DFT results

Q: What does GGA-PBEsol give for the (100) surface of TiFe3Co2 in Cmmm (8.0 Å film) (remark: doubtful)?
A: The magnetization M is 1.6 μB per atom.